DFT results

Formula  Space group  System  Functional  Remark  Effective mass of electrons [m₀]  experimental value
wurtzite GaAs  P6<sub>3</sub>mc  -3% (11-20) biaxial strain  HSE06  -  0.15  unstrained GaAs (F-43m): electron mass 0.07 m_e (band edge)
monoclinic Hf<sub>2</sub>TeSH<sub>2</sub>Br<sub>2</sub>  Pm  -  rev-vdW-DF2  doubtful  0.63  -
orthorhombic Pb<sub>6</sub>S<sub>2</sub>SeTe<sub>3</sub>  Pmmm  -  r²SCAN+rVV10  doubtful: the gap is so narrow that the bands may be inverted  0.16  -
triclinic C<sub>22</sub>H<sub>32</sub>S<sub>4</sub>  P-1  -  HSE06+D3(BJ)  -  2.34  -
monoclinic C<sub>2</sub>H<sub>6</sub>Cd  P2<sub>1</sub>/c  P = 2 GPa  rVV10  -  0.70  -
m-NbLaO<sub>4</sub>  -  -  HISS  -  1.04  -
MgGeO3  R3  -3.6% biaxial strain in the (0001) plane, other dimensions held  r2SCAN  -  0.37  -
C4Cl3CoO4Sn  R3  -  r²SCAN+rVV10  -  2.64  -